Calculated properties

[r2SCAN meta-GGA] InGaZnO4 in the amorphous state, O atom (bonded to 2 In and 2 Ga; 3.30 Å from the defect) at an O vacancy holding one H (charge +1; as H on metal; the missing O was bonded to 1 In, 1 Ga and 2 Zn; nearest metals Ga at 2.0 Å, Zn at 2.2 Å, Zn at 2.4 Å, In at 3.0 Å and Ga at 3.1 Å) (remark: such values missed their lab check; a learned potential made the glass; the sign means little, as η is near 1): ¹⁷O NMR quadrupolar coupling parameter C_Q = 3.13 MHz, η_Q = 0.94